Calculated properties

crystal & symmetry & functional & result \\
\hline
Mo$_{2}$Al$_{13}$ & P$\bar{1}$, triclinic & r²SCAN & imaginary part of the interband dielectric function at 3 eV 33; imaginary part of the interband dielectric function at 5 eV 8.4 \\
C$_{10}$H$_{22}$MnN$_{4}$O$_{16}$P$_{4}$ & P$\bar{1}$, triclinic & r2SCAN+U+rVV10 & average Bader volume of N 12.4 Å3; average Bader volume of H 3.4 Å3; average Bader volume of Mn 9.9 Å3; average Bader volume of C 9.1 Å3; average Bader volume of P 3.5 Å3; average Bader volume of O 16.9 Å3 \\